Computed values

r2SCAN+rVV10 on r2SCAN geometries gives the recoil ejection of Cl from the surface of hydroxylated monoclinic HfO2(001), with 7.6 bridging OH per nm², then modified (added HCl: 5.7 per nm²) (kick along the outward normal to the Cl atom, which has no covalent bonds to the surface and is outermost, 1.06 nm² cell at 0 K) (remark: not checked against measurements; it's an ion on the surface but leaves neutral, so this includes moving an electron) a neutral Cl removal energy at frozen geometry of 5.63 eV.